According to DFT (LDA), 1T-TaS₂ has a lowest q = 0 optical phonon frequency ν_opt (minus sign if imaginary) of 232.1 cm⁻¹.
According to hybrid DFT (HSE06), CuBiO₄ (space group Cmmm) ((001) in-plane biaxial strain of -0.5%) has a lowest q = 0 optical phonon frequency ν_opt (minus sign if imaginary) of -398.9 cm⁻¹.
According to hybrid DFT (HSE06), PbInFeF6 (space group P3m1) has a lowest q = 0 optical phonon frequency ν_opt (minus sign if imaginary) of -34.75 cm⁻¹.
At the DFT-PBEsol level, ordered Zn₀.₅Hg₀.₅Te (space group P3m1) ((112̄0) in-plane biaxial strain of -3%) shows a lowest q = 0 optical phonon frequency ν_opt (minus sign if imaginary) of 14.22 cm⁻¹.
According to DFT (r2SCAN), Ga₂SiSe (space group I4̄2d) has a lowest q = 0 optical phonon frequency ν_opt (minus sign if imaginary) of 74.21 cm⁻¹, an average κL at room temperature of 11.72 W/(m K), a κph(300 K) perpendicular to the c axis of 11.90 W/(m K), a lattice thermal conductivity parallel to c (300 K) of 11.37 W/(m K) and an isotropic average of the lattice thermal conductivity tensor at room temperature in the absence of isotopic disorder of 12.03 W/(m K).
At the DFT-PBEsol level, In₂Cs (space group Imma) shows a lowest q = 0 optical phonon frequency ν_opt (minus sign if imaginary) of 38.84 cm⁻¹.
According to PET-OMAD-S (machine-learned potential), CdO (space group R3m) has a lowest q = 0 optical phonon frequency ν_opt (minus sign if imaginary) of 40.38 cm⁻¹.
According to hybrid DFT (HSE06), Pt₅Zn (space group C2/m) has a lowest q = 0 optical phonon frequency ν_opt (minus sign if imaginary) of 61.47 cm⁻¹.
At the r2SCAN+rVV10 level, TaHfS3Se (space group P3m1) shows a lowest q = 0 optical phonon frequency ν_opt (minus sign if imaginary) of 24.23 cm⁻¹.
At the DFT-PBEsol level, Ca₂RbCsAs₂ (space group P4mm) shows a lowest q = 0 optical phonon frequency ν_opt (minus sign if imaginary) of 45.30 cm⁻¹, an average ε∞ of 6.151, a polarization-averaged long-wavelength refractive index of 2.480 and a birefringence Δn (ne − no) of -0.084.
At the DFT-PBEsol level, SnLiRbCl₆ (space group P312) shows a lowest q = 0 optical phonon frequency ν_opt (minus sign if imaginary) of 45.61 cm⁻¹.
At the DFT (r2SCAN) level, fluorite-type PtAl2 (space group Fm-3m) (-2.4% uniaxial strain along [111]) shows a lowest q = 0 optical phonon frequency ν_opt (minus sign if imaginary) of 238.2 cm⁻¹.
According to DFT-PBEsol, AgBiO2 (space group R-3m) has a lowest q = 0 optical phonon frequency ν_opt (minus sign if imaginary) of 44.96 cm⁻¹, an average ε∞ of 6.692, a polarization-averaged long-wavelength refractive index of 2.587 and a birefringence Δn (ne − no) of -0.300.
According to hybrid DFT (HSE06), Al₂InNP₂ (space group Cm) has a lowest q = 0 optical phonon frequency ν_opt (minus sign if imaginary) of 102.7 cm⁻¹.
At the PET-OMat-S (machine-learned potential) level, YRbS₂ (space group P6₃/mmc) ((101̄0) in-plane biaxial strain of +2.25%) shows a lowest q = 0 optical phonon frequency ν_opt (minus sign if imaginary) of 38.27 cm⁻¹.
According to DFT-PBEsol, In₂RhY (space group Cmcm) ((100) biaxial strain, ε∥ = +1.6%, ε⊥ = 0) has a lowest q = 0 optical phonon frequency ν_opt (minus sign if imaginary) of 77.65 cm⁻¹.